Calculations on K₂SiO₂(NH₂)₂ (No. 14) with r2SCAN meta-GGA yield a F_vib(50 K) of 160 meV atom⁻¹, a F_vib(100 K) of 159 meV atom⁻¹, a F_vib(200 K) of 150 meV atom⁻¹, a F_vib(298 K) of 135 meV atom⁻¹, a F_vib(600 K) of 63 meV atom⁻¹ and a F_vib(1000 K) of -77 meV atom⁻¹.